DFT results

r2SCAN+rVV10 predicts that Ag_4 on TiN(111):O, with O in all sites of the next N layer (no reaction with the surface) (remark: this method missed its lab check; an idealized termination) has an energy of the heaped or upright form less the flat-lying form of -0.50 eV.
r2SCAN+rVV10 gives Pt2 cluster on Ir(111) (no reaction with the surface) (remark: this method missed its lab check) an energy of the heaped or upright form less the flat-lying form of 2.64 eV.
r2SCAN+rVV10 gives a 5-atom Cu nanocluster on a bare rutile TiO2(110) support (no reaction with the surface) (remark: this method missed its lab check; depends on the slab's thickness) an energy of the heaped or upright form less the flat-lying form of 0.68 eV.
r2SCAN+rVV10 predicts that a 3-atom Ru cluster on clean beta-phase Si3N4(0001) (no reaction with the surface) (remark: this method missed its lab check; an atom lies within the surface; the surface is metastable, as it has a lower form) has an energy of the heaped or upright form less the flat-lying form of 1.81 eV.
r2SCAN+rVV10 predicts that Ru3 cluster on Cu(100) (no reaction with the surface) (remark: this method missed its lab check; the heaped form may be barely stable, or a saddle) has an energy of the heaped or upright form less the flat-lying form of 1.46 eV.
HSE06+D3(BJ)//r2SCAN+rVV10 predicts that a 4-atom Mo cluster on hydroxylated monoclinic HfO2(-111), with 2.3 terminal OH and 2.3 bridging OH per nm² (unreacted with the surface) (remark: the same calculation in r2SCAN+rVV10 missed its lab check; rests on an intact structure that is metastable against reacting with the surface; the program warned about an electronic state) has an energy of the heaped or upright form less the flat-lying form of -0.08 eV.
RPBE gives Cu5 cluster adsorbed on clean RuO2(110) (no reaction with the surface) (remark: the same calculation in r2SCAN+rVV10 missed its lab check; the slab's magnetism may be an artefact; the flat form may be barely stable, or a saddle) an energy of the heaped or upright form less the flat-lying form of -0.93 eV.
r2SCAN+rVV10 gives a 4-atom Al cluster on the hydroxylated α-Al2O3(0001) surface (bridging OH density 15.3 nm⁻²) (no reaction with the surface) (remark: this method missed its lab check; may include a change of the surface itself; the flat form isn't level) an energy of the heaped or upright form less the flat-lying form of -0.97 eV.
HSE06+D3(BJ)//r2SCAN+rVV10 predicts that Al6 cluster on defective freestanding 1L-MoS2, with 1 of every 16 top-face S atoms missing (no reaction with the surface) (remark: the same calculation in r2SCAN+rVV10 missed its lab check; the flat form isn't level) has an energy of the heaped or upright form less the flat-lying form of -0.16 eV.
r2SCAN+rVV10 gives a 4-atom Ti cluster on bare AlN(10-10) (unreacted with the surface) (remark: this method missed its lab check; the flat form isn't level) an energy of the heaped or upright form less the flat-lying form of 1.81 eV.
DFT (PBEsol) gives a 6-atom Ag cluster on Al(111) (unreacted with the surface) (remark: the same calculation in r2SCAN+rVV10 missed its lab check; a larger cell may hold a lower, longer shape) an energy of the heaped or upright form less the flat-lying form of 0.42 eV.
DFT (PBEsol) predicts that Ru_5 cluster supported on a WS2 monolayer (no reaction with the surface) (remark: the same calculation in r2SCAN+rVV10 missed its lab check; the flat form isn't level) has an energy of the heaped or upright form less the flat-lying form of -1.61 eV.